Calculated properties

Task: estimate the PBEsol+DMFT result for Rh4Ni3Ge (I4/mmm).
Answer: largest paramagnetic-state d-shell local moment at long times 0.258 μB, max. d-shell μ_inst 1.232 μB and quasiparticle mass enhancement 1.489

Task: estimate the PBEsol+DMFT result for Ti5V3C2N2 (Cm).
Answer: largest paramagnetic-state d-shell local moment at long times 0.198 μB, max. d-shell μ_inst 1.857 μB and quasiparticle mass enhancement 1.245